First-principles data

Within r2SCAN+DMFT at 600 K with a fixed double counting, paramagnetic, ZrMn4Si2 (space group P42/mnm, tetragonal) is found to have an E_g (DMFT, paramagnetic) of 0.0 eV, a largest instantaneous local magnetic moment along one axis from DMFT of 2.22 μB and a largest long-lived local moment of the paramagnet along a single axis from dynamical mean-field theory of 0.84 μB.
Ti2Ge2O5 (space group P21, monoclinic) was studied in r2SCAN+U, where its V/N equals 12.7 Å³/atom.
Mo5NiP2 (space group C2, monoclinic) was studied in r2SCAN+rVV10, where its V/N equals 13.9 Å³/atom.
Within r2SCAN+rVV10, GeSiSe4 (space group P21/c, monoclinic) is found to have a V/N of 29.2 Å³/atom.
ScGaSb2 (space group P3m1, trigonal) was studied in r2SCAN+rVV10, where its ρ_calc equals 5.54 g/cc, its cohesion energy equals 3.81 eV atom⁻¹ and its N(E_F) equals 0.184 per eV per atom.
Within r2SCAN+rVV10, NiPtS2 (space group Pm, monoclinic) is found to have a maximum on-site magnetic moment of 1.20 μB, a saturation magnetization of 0.01 T and an abs(P(E_F)) of 20 %.
Within r2SCAN, Ba6Si (space group P-3m1) is found to have a theoretical smallest direct band-gap energy E_g,dir of 0.29 eV.
Ba2SnF8 (space group C2/m, monoclinic) was studied in r2SCAN (remark: the crystal is unstable), where its reaction energy for F2 evolution equals 6.54 eV per molecule.
The (110) surface of ScIr6SnB (space group F-43m) was studied in r2SCAN, where its specific surface energy equals 2.38 J m⁻².
CoPd2Au4Zn5 (space group P4/mmm, tetragonal) was studied in r2SCAN, where its V/N equals 14.8 Å³/atom.
BiGeSe4 (space group C2/c, monoclinic) was studied in r2SCAN+rVV10, where its total magnetic moment per atom equals 0.00 Bohr magnetons per atom.
Within HSE06, Na3MoO5 (space group I4/mmm, tetragonal) is found to have a theoretical smallest direct band-gap energy E_g,dir of 3.32 eV.